Computed values

- a free-standing (101) film of 8 cation layers cut from tetragonal (P42/nmc) ZrO2, indexed on a 3.6 × 3.6 × 5.2 Å cell, in-plane lattice relaxed, with areas as cut, bare: r2SCAN+rVV10 (remark: not checked against measurements) mean bond length in cation plane 1 from each surface, averaged over both sides 2.167 angstrom, mean bond length in cation plane 2 from each surface, averaged over both sides 2.161 angstrom, mean bond length in cation plane 3 from each surface, averaged over both sides 2.155 angstrom, mean bond length in cation plane 4 from each surface, averaged over both sides 2.152 angstrom
- unsupported 6-cation-layer HfO2 (010) slab cleaved from the centrosymmetric orthorhombic Pbcn phase, clean slab, indexed to a 4.9 × 5.7 × 5.2 Å bulk cell: r2SCAN+rVV10 (remark: not checked against measurements) mean bond length in cation plane 1 from each surface, averaged over both sides 2.037 angstrom, mean bond length in cation plane 2 from each surface, averaged over both sides 2.080 angstrom, mean bond length in cation plane 3 from each surface, averaged over both sides 2.081 angstrom
- unsupported 6-cation-layer Hf0.5Zr0.5O2 (010) slab cleaved from the centrosymmetric orthorhombic Pbcn phase, 4.9 x 5.7 x 5.2 Å reference cell for hkl, interleaved Hf and Zr planes, uncovered surfaces: r2SCAN+rVV10 (remark: not checked against measurements) mean metal–ligand bond distance ⟨d⟩ in metal layer 1 numbered from the termination with the higher vacuum level 2.042 angstrom, mean metal–ligand bond distance ⟨d⟩ in metal layer 2 numbered from the termination with the higher vacuum level 2.087 angstrom, mean metal–ligand bond distance ⟨d⟩ in metal layer 3 numbered from the termination with the higher vacuum level 2.089 angstrom, mean metal–ligand bond distance ⟨d⟩ in metal layer 4 numbered from the termination with the higher vacuum level 2.089 angstrom, mean metal–ligand bond distance ⟨d⟩ in metal layer 5 numbered from the termination with the higher vacuum level 2.087 angstrom, mean metal–ligand bond distance ⟨d⟩ in metal layer 6 numbered from the termination with the higher vacuum level 2.044 angstrom